Calculated properties

Task: estimate the PBEsol at r2SCAN's lattice result for P on Si's site next to Y on Hf's site in HfSiO4 [I41/amd] (charge -2, C1 symmetry, atom: the defect's P, with 3 O and 1 Si as neighbours).
Answer: Einstein frequency along the stiffest axis (all other atoms fixed) 719 cm⁻¹

Q: What does PBEsol ΔSCF on r2SCAN+rVV10 geometries give for a Cl atom (bonded to Ta; Cl-Ta 2.30 Å) of intact adsorbed TaCl5 on beta-Si3N4 (0001) (clean surface) (coverage 0.67 per nm²) (remark: not checked against measurements; the surface is metastable, as it has a lower form; partly dissociated, with a bond stretched by over 18%; less sure, as electrons probably drifted into a level that the hole pulls down)?
A: The EB(Cl 2p3/2) minus mean EB of the 5 Cl bonded to Ta in gaseous TaCl5 is -0.90 eV.

Q: What does HSE06 on r2SCAN+rVV10 geometries give for wurtzite GaN with Mg on 16.7% of the cation sites and Zr on 16.7% of the cation sites ((0001) film at +2% biaxial strain, one quasi-random Ga32Mg8Zr8N48 cell, lowest unconstrained path found for polarization reversal in 48 formula units) (remark: not checked against measurements)?
A: The transition-state energy for polarization switching, relative to the initial polar state is 73.4 meV per formula unit.

Q: What does LAK on r2SCAN geometries give for an In atom (bonded to 6 O; 3.86 Å from the defect) at an O vacancy holding one H (charge -1; as H on metal; the missing O was bonded to 1 In, 1 Ga and 1 Zn; nearest metals Ga at 1.8 Å, Zn at 2.5 Å, In at 2.6 Å, Zn at 3.0 Å and In at 3.5 Å) in amorphous mixed oxide of indium, gallium and zinc in the atomic proportions 4:2:3 (remark: such values missed their lab check, which had only other elements; a learned potential made the glass; it may ionize in a larger cell; metals trap two of the electrons, and in HSE06 such forms are almost never as stable as charge +1)?
A: The C_Q(¹¹⁵In) is 122 MHz.

Task: estimate the PBEsol + non-self-consistent spin-orbit coupling on rescaled r2SCAN geometries result for an isolated [110] nanowire with a diameter of 0.47 nm, made of AuAl2 [Fm-3m, No. 225] (4 atoms per repeat, as Al3Au, 300 K, current along the wire) (remark: not checked against measurements; partly reconstructed from the ideal cut).
Answer: ballistic electrical conductance for a chemical potential shift of -0.2 eV 2.99 G₀, ballistic electrical conductance for a chemical potential shift of -0.1 eV 2.67 G₀, ballistic electrical conductance for a chemical potential shift of +0.1 eV 2.95 G₀ and ballistic electrical conductance for a chemical potential shift of +0.2 eV 2.30 G₀

Q: What does r2SCAN on HSE06 geometries give for a C_O-F_O pair in baddeleyite (ZrO2) (charge 0, spin 1/2, on the O site with 4 Zr at a mean 2.21 Å and the O site with 3 Zr at a mean 2.09 Å, about C1 symmetry, nucleus: O with 4 Zr at 2.15 to 2.30 Å, 2.59 Å from the atom with the most spin) (remark: this charge is never the stable one)?
A: The ¹⁷O CQ is -1.06 MHz and the spin-up minus spin-down electron count in the atom's Voronoi cell is 0.063 electrons.

Task: estimate the rev-vdW-DF2 result for atomic P on the Pd(100) surface (1.6 P atoms/nm², most stable site) (remark: this method missed its lab check on pure metals).
Answer: adsorption energy of P relative to gas-phase PH3 − 3/2 H2 (negative = exothermic) -2.95 eV

Task: estimate the r2SCAN with a full core hole result for an O atom (neighbours Ga at 1.95 Å (which has 5 O), Zn at 1.97 Å (4 O), In at 2.17 Å (6 O), In at 2.43 Å (6 O)) in amorphous mixed oxide of indium, gallium and zinc in the atomic proportions 3:1:2 (defect-free, quenched sample 2, 1 eV broadening, energy scale calibrated to ZnO's measured peak) (remark: such values missed their lab check; a learned potential made the glass).
Answer: photon energy at which the O K-edge absorption cross section first reaches 0.25 Mb 532.09 eV, intensity-weighted mean energy of the O K-edge absorption (528–548 eV) 538.27 eV, photon energy of the 1st of 5 absorption maxima at the oxygen K edge 533.3 eV, photon energy of O K-edge absorption peak 2 of 5 534.7 eV, E_peak (O K-edge absorption, peak 3 of 5) 536.9 eV and oxygen K-edge absorption peak energy (4th of 5 peaks) 539.9 eV

Task: estimate the RPBE//r2SCAN+rVV10 result for the etch step (*Si)2(*SiCl)Si• + Cl2(g) → (*Si)2(*SiCl)SiCl + Cl(g) (the dangling bond taking Cl from Cl2) on Si(100)-(2×1), with one Cl on each dimer atom (1.18 nm² cell) (remark: not checked against measurements; without the halogen atom's spin-orbit coupling).
Answer: E_ads of the reactant (negative if bound) 0.21 eV and E(separated products) − E(separated reactants) -1.17 eV

Q: What does BEEF-vdW + harmonic transition-state theory on rescaled rev-vdW-DF2 geometries and vibrations give for near-surface O diffusion into the Si-terminated IrSi(011) slab (axes b < a < c, the most weakly bound atom of an adsorbed layer of 10.2 O atoms/nm² (8 per cell), with the others left on the surface, from its most stable site on the surface to that up to 2.15 Å deep) (remark: not checked against measurements; the layer reconstructs the surface, and other reconstructions may be lower; a whole plane shifted sideways, so it may depend on the slab's size; the highest saddle may be that of a move along the surface; the saddle leads to a state with a displaced host atom)?
A: The rate constant at 200 °C expressed as log₁₀(k/s⁻¹) is -15.4, the rate constant at 300 °C expressed as log₁₀(k/s⁻¹) is -10.5 and the rate constant at 400 °C expressed as log₁₀(k/s⁻¹) is -7.0.

Q: What does HSE06 on r2SCAN geometries give for an O atom (bonded to 4 Zn; 2.70 Å from the defect) at an O vacancy holding one H (charge -1; as H on metal; the missing O was bonded to 1 In and 3 Zn; nearest metals Zn at 1.8 Å, Zn at 2.0 Å, Zn at 2.2 Å, In at 2.7 Å and Zn at 3.0 Å) in amorphous In-Zn oxide (In:Zn = 1:5) (remark: such values missed their lab check; a learned potential made the glass; it may ionize in a larger cell; metals trap two of the electrons, and in HSE06 such forms are almost never as stable as charge +1; includes a lasting rearrangement of the glass)?
A: The ¹⁷O quadrupolar coupling constant C_Q is 4.02 MHz.

Q: What does RPBE on r2SCAN+rVV10 geometries give for a shorted capacitor of polar (Pca21) HfO2 (001) between Si-ended WSi2(001) electrodes (8 cation planes thick, tetragonal WSi2 strained to fit the film, abrupt single-domain model, polarization counted from cubic fluorite, polarized from bottom to top, with one O moved from the film's outermost layer into the electrode at the bottom interface, one per 52 Å², neutral cell) (remark: the same calculation in r2SCAN+rVV10 missed its lab check)?
A: The energy with that O displaced into the electrode, relative to leaving it in place is 3.74 eV.

Q: What does DFT-r2SCAN give for As on Ga's site at the P core of the perfect 60° dislocation in GaP [F-43m] (Burgers vector 1/2⟨110⟩, line along ⟨110⟩, glide plane (111), core structure: glide set, with a 5/7 ring and a single period, one defect per 15.4 Å of line)?
A: The nearest-neighbor distance of As at the dislocation core, charge state 0 is 2.34 angstrom, the net atomic charge of As at the dislocation core from Löwdin population analysis, charge state 0 is 0.27 e, the distance from the dislocation core center to the most stable site, q = 0 is 5.2 angstrom and the excess Voronoi cell volume in the defect-free core at its preferred segregation site (charge state 0) is -2.2 %.

Task: estimate the harmonic transition-state theory on RPBE//rev-vdW-DF2 result for the reaction Si2H6* → 2 SiH3* on Si-terminated tetragonal MoSi2(112) precovered with 2.4 (CH3)3CN per nm² (1.65 nm² cell).
Answer: log10 of the reverse rate constant in s⁻¹ at 300 °C, per site at unit coverages -3.9 and log10 of the unblocked reaction probability per gas-surface encounter at 300 °C (no blocking by the layer) -26.0

Task: estimate the LDA on r2SCAN+rVV10 geometries result for c-CeO2(100) (fluorite, Fm-3m, free-standing slab, 6 cation layers) (with 1 × (O replaced by 2 Cl) on each face per 29 Å² cell) (remark: not checked against measurements).
Answer: γ_surf (mean of both faces, relative to the crystal and free HCl and H2O at 0 K) 0.57 J m⁻², energy relative to the bulk cubic (fluorite, Fm-3m) phase and free HCl and H2O at 0 K 175.6 meV per cation, reaction energy relative to the bare film per O replaced by 2 Cl, consuming HCl and releasing H2O (negative if favorable) -2.462 eV and absolute vacuum-level difference between the two surfaces 0.00 eV

Task: estimate the HSE06-D3//r2SCAN+rVV10 result for CF2 adsorbed on bare α-Al2O3(1-102) (coverage 0.82 per nm², reacted: split into CF (on Al and O) and F (on Al), 1 C-F bond opened) (remark: not checked against measurements; other products may be lower).
Answer: reaction energy for chemisorption from the gas, with reaction at the surface (negative = exothermic) -3.62 eV

Task: estimate the DD-PBE0 on HSE06 geometries result for Pd on Si's site in 4H-SiC [P63mc] (4H polytype, charge 0, spin 1, on the hexagonal site of Si, about Cs symmetry, nucleus: C with 3 Si at 1.86 to 1.89 Å and 1 Pd at 2.03 Å, 2.03 Å from the atom with the most spin, mean of 2 alike) (remark: the ground state is unsure).
Answer: isotropic HFCC for ¹³C 5.57 MHz, dipolar part of the ¹³C hyperfine interaction, (A∥ − A_iso)/2 5.21 MHz and spin-up minus spin-down electron count in the atom's Voronoi cell 0.129 electrons

Q: What does DFT-r2SCAN give for Nb at the (11-21)[1-100] symmetric tilt grain boundary of hcp Ru (one solute atom per 0.84 nm²) (remark: not checked against measurements; the host has moments that may be an artifact)?
A: The surface segregation energy from a substitutional site in bulk Ru, solute at its most stable site on either fracture surface (negative if bound) is -0.73 eV.

Q: What does a collision-limit estimate on r2SCAN-D4//PBE0-D3(BJ) give for the gas-phase reaction [Sr(OEt)2]2 → 2 Sr(OEt)2 (remark: not checked against measurements)?
A: The log10 of an upper bound on the high-pressure rate constant in s⁻¹ at 200 °C is -6.5, the log10 of an upper bound on the high-pressure rate constant in s⁻¹ at 300 °C is -1.9 and the log10 of an upper bound on the high-pressure rate constant in s⁻¹ at 400 °C is 1.4.

Q: What does LAK on r2SCAN geometries give for an H atom (neighbours Ga at 1.58 Å (which has 3 O), Ga at 1.99 Å (3 O); nearest O at 2.66 and 2.67 Å) at an O vacancy holding one H (charge 0; as H on metal; the missing O was bonded to 2 Ga and 1 Zn; nearest metals Ga at 1.7 Å, Ga at 1.9 Å, Zn at 2.6 Å, Ga at 3.0 Å and Ga at 3.2 Å) in amorphous In-Ga-Zn oxide (In:Ga:Zn = 1:2:1) (remark: a learned potential made the glass; it may ionize in a larger cell; this form is never the stable one in HSE06)?
A: The Ns↑ − Ns↓ in the atom's PAW sphere is 0.004 electrons.

Task: estimate the HSE06 on r2SCAN+rVV10 geometries result for tetragonal (P42/nmc) Hf0.5Zr0.5O2 with Al on 12.5% of the cation sites and W on 6.25% of the cation sites (stress-free, one quasi-random Hf13Zr13Al4W2O64 cell) (remark: not checked against measurements; the tetragonal cell is distorted, and is tetragonal only on average).
Answer: highest occupied state relative to that of the ferroelectric Pca2_1 phase (anion alignment) -0.17 eV and E_CBM − E_CBM(polar Pca21 phase), aligned at the anions 0.36 eV

Task: estimate the DFT-r2SCAN result for the bound vacancy–carbon pair in Hf [P63/mmc, No. 194] (C next to 6 Hf).
Answer: d_min(C-Hf) 2.23 angstrom, shortest distance from C to the ideal lattice position of a remaining Hf atom 2.20 angstrom and separation between the carbon atom and the closest vacant hafnium lattice site 5.2 angstrom

Q: What does r2SCAN + defect scattering theory give for the rearranged defect that replaces one Al with O in Al3Ni [Pnma, No. 62] (remark: not checked against measurements)?
A: The direction-averaged residual resistivity per atomic percent in the dilute limit is 50.0 μΩ cm per at.%, the a-axis residual resistivity per atomic percent in the dilute limit is 52.4 μΩ cm per at.%, the Δρ0,b/c in the dilute limit is 39.8 μΩ cm per at.% and the dilute-limit defect resistivity per at.% for current along c is 57.7 μΩ cm per at.%.

Q: What does binary-encounter-Bethe (BEB) theory on G0W0 levels//ωB97X-D3(BJ) give for gaseous GaMe(NH2)2 (name: diamido(methyl)gallium) (remark: not checked against measurements)?
A: The total cross section for ionization by electron impact at 70 eV is 12.0 Å², the total cross section for ionization by electron impact at 100 eV is 11.8 Å², the total cross section for ionization by electron impact at 200 eV is 9.68 Å², the total cross section for ionization by electron impact at 500 eV is 5.99 Å² and the total cross section for ionization by electron impact at 1000 eV is 3.75 Å².

Q: What does harmonic transition-state theory on optB88-vdW//rev-vdW-DF2 give for the reaction Ir(hfac)(CO)* → Ir(hfac)* + CO* on Ir(100) (hfac: hexafluoroacetylacetonate) (remark: the same calculation in rev-vdW-DF2 missed its lab check on barriers; the barrier may be far too high, as the path may not begin at the reactant's lowest pose)?
A: The log10 of the reverse rate constant in s⁻¹ at 300 °C, per site at unit coverages is 9.7.

Q: What does HSE06 on r2SCAN geometries give for an H atom (of a hydroxyl; nearest O at 1.035 and 1.44 Å; its O has Ga at 1.89 Å (which has 4 O), Ga at 2.00 Å (4 O)) at an O vacancy holding two H (charge +2; as one H on metal and a hydroxyl; the missing O was bonded to 3 Ga; nearest metals Ga at 1.8 Å, Ga at 1.8 Å, Ga at 2.3 Å, Ga at 2.9 Å and Ga at 3.3 Å) in amorphous Ga2O3 (remark: such values missed their lab check, which had only other elements; a learned potential made the glass)?
A: The ²H NMR quadrupolar coupling parameter C_Q is 0.126 MHz and the ηQ is 0.17.

Q: What does PBEsol at r2SCAN's lattice give for Si on Al's site next to Si on Al's site in zinc-blende AlAs [F-43m] (charge 0, Cs symmetry, local vibrational mode: the 3rd highest of 6 found about its light atoms, mostly of atoms other than the defect's Si and Si, in a phonon gap) (remark: its lab check passed, but had no case like this; the defect has a further local mode, which wasn't calculated)?
A: The harmonic wavenumber for a supercell of 64 lattice sites with single-k-point sampling is 315 cm⁻¹.

Task: estimate the rev-vdW-DF2 result for the dissociation of adsorbed CH3OH to adsorbed CH3O and H on Rh(111) with 1.9 preadsorbed acetylacetonate ligands per nm² (1.57 nm² cell, acac: acetylacetonate) (remark: not checked against measurements).
Answer: ΔrE for separately adsorbed species 0.18 eV

Q: What does DFT-r2SCAN give for W_V in V2AlC [P63/mmc, No. 194] (remark: not checked against measurements)?
A: The W impurity formation energy, referenced to bulk W and bulk V is 0.93 eV.

Q: What does r2SCAN on HSE06 geometries give for a S_O-Sr_Hf pair in baddeleyite-type HfO2 (charge -1, spin 1/2, on the O site with 3 Hf at a mean 2.08 Å, about C1 symmetry, nucleus: Hf with 7 O at 2.06 to 2.25 Å and 1 S at 2.73 Å, 2.73 Å from the atom with the most spin) (remark: this charge is never the stable one)?
A: The spin-up minus spin-down electron count in the atom's Voronoi cell is -0.006 electrons.

Task: estimate the r2SCAN ΔSCF on r2SCAN+rVV10 geometries result for a Si atom (in ClH2OSi; bonded to H, O and Cl, and to O of the surface) of the adsorbed product of the step O-SiHCl2* + H2O → O-SiHCl(OH)* + HCl (earlier: SiHCl3 binds at O-H and loses Cl as HCl) on amorphous InGaZnO4 with 6.9 OH per nm² (coverage 0.86 per nm²) (remark: not checked against measurements; one small patch, and a learned potential made the glass; the surface is metastable, as it has a lower form; the product may have lower forms).
Answer: Si 2p3/2 core-level binding energy shift ΔEB referenced to Si coordinated by H and 3 Cl in the free SiHCl3 molecule -2.68 eV, Si 2p3/2 initial-state CLS relative to the Si bonded to H and 3 Cl in the free SiHCl3 molecule -1.99 eV and final-state (screening) contribution to the Si 2p3/2 binding-energy shift relative to Si bonded to H and 3 Cl in gaseous SiHCl3 -0.69 eV

Task: estimate the LAK on r2SCAN geometries result for ZnO (P63mc) with Ce on 2.78% of the Zn sites (1.2×10²¹ cm⁻³) (periodic array of neutral dopants, at the undoped r2SCAN lattice, site symmetry m, no spin-orbit coupling) (remark: not checked against measurements; another form is close in energy, and other methods may prefer it).
Answer: net magnetic moment per dopant 1 μB, μ(Ce) 0.97 μB and moment carried by the atoms neighbouring cerium -0.03 μB